RuNi₂Cu₂ (No. 12) by GGA-PBEsol -> smallest first-neighbour distance of nickel 2.497 angstrom, maximum first-shell bond length around nickel 2.617 angstrom
Ru2CoNiSi8 (Cm) by r²SCAN -> smallest first-neighbour distance of nickel 2.276 angstrom, maximum first-shell bond length around nickel 2.394 angstrom
Ni3Al4 (C2/m) by GGA-PBEsol -> smallest first-neighbour distance of nickel 2.375 angstrom, maximum first-shell bond length around nickel 2.491 angstrom
Ni₄GeSi₃ (No. 6) by GGA-PBE -> smallest first-neighbour distance of nickel 2.280 angstrom, maximum first-shell bond length around nickel 2.790 angstrom
Fe₃NiB₄ (No. 8) by GGA-PBE -> smallest first-neighbour distance of nickel 2.115 angstrom, maximum first-shell bond length around nickel 2.233 angstrom
Ni3Ag3Sn2 (Pm) by GGA-PBEsol -> smallest first-neighbour distance of nickel 2.505 angstrom, maximum first-shell bond length around nickel 2.984 angstrom
Fe3CoPdNi (Cm) by GGA-PBEsol -> smallest first-neighbour distance of nickel 2.463 angstrom, maximum first-shell bond length around nickel 2.624 angstrom
Co2Ni2SiGe3 (Pm) by GGA-PBEsol -> smallest first-neighbour distance of nickel 2.282 angstrom, maximum first-shell bond length around nickel 2.804 angstrom
FePtPdNi (No. 10) by GGA-PBEsol -> smallest first-neighbour distance of nickel 2.625 angstrom, maximum first-shell bond length around nickel 2.687 angstrom
NiCuAl (Cm) by GGA-PBE -> smallest first-neighbour distance of nickel 2.447 angstrom, maximum first-shell bond length around nickel 2.730 angstrom
Ni₃Sn₄ (No. 12) by GGA-PBEsol -> smallest first-neighbour distance of nickel 2.513 angstrom, maximum first-shell bond length around nickel 2.729 angstrom
Fe₃Co₃Pd₂Ni₄ (No. 8) by GGA-PBEsol -> smallest first-neighbour distance of nickel 2.455 angstrom, maximum first-shell bond length around nickel 2.642 angstrom